Calculated properties

At the r2SCAN level, monoclinic AlMg2Ni2 [C2/c, no. 15] shows a Ni quadrupolar coupling constant C_Q (absolute value) of 13.7 MHz, a maximum nickel nuclear quadrupole resonance (NQR) frequency of 7.07 MHz, a principal component of the electric field gradient at the aluminum site of -3.41 ×10²¹ V/m², a η_Q(Al) of 0.44, an Al quadrupolar coupling constant C_Q (absolute value) of 12.1 MHz and a maximum aluminum nuclear quadrupole resonance (NQR) frequency of 3.50 MHz.

According to r2SCAN shifted to the HSE06 gap, Ag2ZnSiSe4 [I-4] has a refractive index perpendicular to the c axis at 589 nm of 2.89 and an index of refraction for c-polarized light (589 nm) of 2.85.

At the r2SCAN level, trigonal Al4Li3Rh2 [P-3m1, no. 164] shows a formation energy of -0.64 eV per atom.

According to r2SCAN, cubic C4CoLiO4 [P-43m, no. 215] has a closest C–O contact distance of 1.16 Å, a closest Co–C contact distance of 1.73 Å and a closest Li–O contact distance of 1.92 Å.

According to r2SCAN, tetragonal Hf2MnZn [P4/mmm, no. 123] has a σ_abs/V for a small spherical nanoparticle in water at λ = 400–700 nm of 15 μm²/μm³ and a σ_abs/V for a small spherical nanoparticle in water at λ = 700–1350 nm of 5.8 μm²/μm³.

At the r2SCAN shifted to the HSE06 gap level, trigonal H2Np2STe [P-3m1, no. 164] shows a refractive index perpendicular to the c axis at 589 nm of 2.70 and an index of refraction for c-polarized light (589 nm) of 3.46.

According to r2SCAN, Nb14MoIn [P4/mmm] has an average QTAIM charge of Nb of 0.10 e, an average QTAIM charge of Mo of -0.65 e and an average QTAIM charge of In of -0.76 e.

At the r2SCAN level, tetragonal CaGe2N4Sr [I-4, no. 82] shows an electron eff. mass (ab plane) of 0.34 m0 and a m_e*[001] of 0.30 m0.

According to r2SCAN+rVV10, rhombohedral Ge2MnTe4 [R-3m, no. 166] has a total magnetic moment per atom of 0.00 μ_B/atom.

According to r2SCAN, Sr8Pd3Pt2 [Cmmm] has a DOS(E_F) (with SOC) of 0.13 per eV per atom.

According to r2SCAN+rVV10, tetragonal LaS4Ta [I4_1/amd, no. 141] has a conduction-band effective mass of 0.72 m0.

According to r2SCAN, orthorhombic Al8CrRh2 [Immm, no. 71] has an average QTAIM charge of Cr of -0.94 e, an average QTAIM charge of Rh of -4.19 e and an average QTAIM charge of Al of 1.17 e.